H at an interstitial site near the interface between (0001)-oriented 4H-SiC and its Al$_2$O$_3$ overlayer, interface 2, Al$_2$O$_3$ against the C face ((000$\bar{1}$)) of 4H-SiC, 5.1 Å into the 4H-SiC, bonded to 1 C and 1 Si when charged +1, to 3 Si when charged -1
functional: TASK
remark: one site in one model; the same calculation in HSE06 missed its lab check
defect effective U parameter centered on charge state 0: -1.29 eV

interstitial oxygen near the interfaces of SiO$_2$ with the two polar faces of 4H-SiC (model 3), 2.8 Å into the amorphous SiO$_2$ from interface 1, the Si face, (0001), of 4H-SiC against SiO$_2$, bonded to 2 Si at charge 0, bonded to 2 Si at charge -2
functional: r²SCAN
remark: one site in one model; the defect moves or rebonds away from this site; the same calculation in HSE06 missed its lab check
defect effective U parameter centered on charge state -1: 0.73 eV

V_Al near the Al$_{0.5}$Ga$_{0.5}$N/GaN(0001) interface, with the Al$_{0.5}$Ga$_{0.5}$N pseudomorphic, 4.1 Å deep on the Al$_{0.5}$Ga$_{0.5}$N side of interface 1 with Ga-polar (0001) GaN, 4 N neighbours
functional: r²SCAN
remark: one site in one model; a broken-symmetry spin state; the same calculation in HSE06 missed its lab check
defect effective U parameter centered on charge state 0: 0.90 eV

interstitial oxygen near the interface between amorphous Al$_2$O$_3$ and the underlying amorphous In$_3$GaZn$_2$O$_8$, a-In$_3$GaZn$_2$O$_8$, 7.3 Å from interface 2, neighbours 1 In + 1 O + 1 Zn at q = +2, 2 In + 2 Zn at q = -2
functional: HSE
remark: one site in one model; this method missed its lab check
defect effective U parameter centered on charge state 0: 1.00 eV
defect effective U parameter centered on charge state -1: -0.62 eV

V_Al near the Al$_{0.25}$Ga$_{0.75}$N/GaN(0001) interface, with the Al$_{0.25}$Ga$_{0.75}$N pseudomorphic, 1.0 Å into the Al$_{0.25}$Ga$_{0.75}$N from interface 2, the N-face (000$\bar{1}$) of GaN against Al$_{0.25}$Ga$_{0.75}$N, site bonded to 4 N
functional: r²SCAN
remark: one site in one model; the defect moves or rebonds away from this site; the same calculation in HSE06 missed its lab check
defect effective U parameter centered on charge state +3: 0.85 eV

W_Ga near the a-HfO$_2$/a-InGa$_3$Zn$_2$O$_8$ interface, 4-coordinated site (all O) in amorphous InGa$_3$Zn$_2$O$_8$, 0.9 Å away from interface 2
functional: HSE
remark: one site in one model; includes a wider rearrangement of the stack; not converged with the cell's size
defect effective U parameter centered on charge state +2: 0.85 eV

Zn_Hf near the a-HfO$_2$/a-In$_3$GaZn$_2$O$_8$ interface, 6-coordinated site (all O) in amorphous HfO$_2$, 5.4 Å away from interface 1
functional: HSE
remark: one site in one model; involves a charge at which the stack's own anions bond to each other; this method missed its lab check
defect effective U parameter centered on charge state -1: -0.82 eV

Si vacancy near the interface of SiO2 on Si(001) under 1.5% biaxial tension, 2.1 Å into the Si from interface 1, at a site bonded to 4 Si
functional: HISS
remark: one site in one model; the defect moves or rebonds away from this site; includes a wider rearrangement of the stack; its rebonding leaves an atom further out short of a bond; the same calculation in HSE06 missed its lab check
defect effective U parameter centered on charge state 0: 0.43 eV

V_Si near the interface of HfO$_2$ over SiO$_2$ on Si(110), 0.8 Å into the Si from interface 1, the upper (110) face of Si against SiO2, at a site bonded to 1 O + 3 Si
functional: HISS
remark: one site in one model; includes a wider rearrangement of the stack; the carrier is trapped on other atoms nearby; the same calculation in HSE06 missed its lab check
defect effective U parameter centered on charge state 0: 1.56 eV
defect effective U parameter centered on charge state -1: 0.16 eV

near-interface Ga_As in the pseudomorphic Al$_{0.25}$Ga$_{0.75}$As/GaAs(001) heterostructure, depth 0.9 Å in GaAs from interface 1, 4 Ga nearest neighbours
functional: HSE
remark: one site in one model; not converged with the cell's size; this method missed its lab check
defect effective U parameter centered on charge state +1: 0.26 eV
defect effective U parameter centered on charge state 0: 0.35 eV
defect effective U parameter centered on charge state -1: 0.37 eV

O interstitial in 10:1:1 (In:Ga:Zn) amorphous In-Ga-Zn oxide, site whose q = 0 optimized structure is a peroxide, cation distances 2.12 Å (In) and 2.15 Å (Ga) for one O, 2.17 and 2.18 Å (both In) for the other
functional: r²SCAN
remark: a learned potential made the glass; not checked against measurements, and a related check on crystals missed; a single hole may be bound too weakly; one site in one model; includes a lasting rearrangement of the glass; a lower form of another sort isn't counted
effective U parameter (correlation energy): -0.49 eV